First-principles data

Li₅SrMgBi₂Sb in R3m, temperature: 600, bands: hse06, carriers: holes, doping: 19; strained cells' stresses (r2SCAN+rVV10); longitudinal (P-wave) modulus fed into AMSET 65 GPa
Zn₂SnAs₂I₂ in P4̄m2, temperature: 600, bands: hse06, carriers: electrons, doping: 19; strained cells' stresses (r2SCAN+rVV10); longitudinal (P-wave) modulus fed into AMSET 49 GPa